Calculated properties

When trigonal Rh2GaGe2 (space group P-3m1, no. 164) is calculated with r²SCAN, the crystallographic density Dx is 8.87 g/cm3, the energy above the lowest-energy combination of other phases is 76 meV atom⁻¹, the cohesive energy per atom is 4.72 eV atom⁻¹ and the electronic DOS g(EF) is 0.24 per eV per atom.